DFT results

| Crystal | Space group | System | Theory | Surface energy [J/m²] |
|---|---|---|---|---|
| LaRh4Bi12(1 0 0) slab | Im-3 | - | r2SCAN+rVV10 | 0.73 |
| Cu2CdGeSe3S(0 1 0) slab | Cm | - | DFT-r2SCAN | 0.49 |
| Sr2PdSn6(0 0 1) slab | Cmce | - | DFT-r2SCAN | 0.74 |
| Sc3TaRu4 | I4/mmm | (104) surface | DFT-r2SCAN | 2.52 |
| Sc4SiS2(1 3 0) slab | Cmcm | - | r2SCAN+rVV10 | 1.12 |
| Na3SI(1 0 0) slab | Pnma | - | r2SCAN+rVV10 | 0.39 |
| Cu2GeS3 | Imm2 | (010) surface | DFT-r2SCAN | 0.38 |
| BaAg2In2(1 1 3) slab | Pnma | - | DFT-r2SCAN | 0.65 |